Simulation summary

Within r2SCAN meta-GGA, the complex formed by a S dopant on a N site and a C dopant on a N site in boron nitride (space group F-43m) (Cs-symmetric defect, net charge +1) is found to have a mean distance from C to 3 B neighbours (for the defect's C, 96-site cell, one k-point) of 1.570 Å and a net spin moment of 1 μB.